{"compound": "Ag2P2O7", "space_group": "No. 12", "method": "HSE", "calculated VBM–CBM gap [eV]": 0.53}
{"compound": "TiMnGa2", "space_group": "No. 123", "method": "optB88-vdW", "calculated VBM–CBM gap [eV]": 0.00}
{"compound": "HfZrCo2Zn", "space_group": "Imm2", "system": "+0.75% uniaxial strain along [010]", "method": "GGA-PBEsol", "calculated VBM–CBM gap [eV]": 0.00}
{"compound": "Ga2S3", "space_group": "Imm2", "system": "-0.5% biaxial strain in the (001) plane", "method": "HSE", "calculated VBM–CBM gap [eV]": 2.65, "experimental value": "unstrained Ga2S3 (Cc): band gap = 3.2 eV"}
{"compound": "InGaSSe", "space_group": "No. 186", "system": "+0.75% shear strain between [1-100] and [0001]", "method": "HISS", "calculated VBM–CBM gap [eV]": 2.01}
{"compound": "Ca2MgSe3", "space_group": "No. 71", "method": "AM05", "calculated VBM–CBM gap [eV]": 2.18}
{"compound": "Cs2CaMgF6", "space_group": "No. 225", "method": "GGA-PBEsol", "calculated VBM–CBM gap [eV]": 7.31}
{"compound": "AuIn3As2Te2", "space_group": "P-4m2", "system": "+4.5% shear strain between [110] and [001]", "method": "r2SCAN+SOC", "calculated VBM–CBM gap [eV]": 0.00}
{"compound": "CrWF6", "space_group": "R-3", "method": "HISS", "calculated VBM–CBM gap [eV]": 2.66}
{"compound": "CsKZnSiTe4", "space_group": "No. 23", "method": "mBJ", "calculated VBM–CBM gap [eV]": 1.77}
{"compound": "WMoRuPt", "space_group": "No. 40", "method": "r²SCAN", "calculated VBM–CBM gap [eV]": 0.00}
{"compound": "InGaAlP3", "space_group": "No. 8", "method": "HSE", "calculated VBM–CBM gap [eV]": 2.22}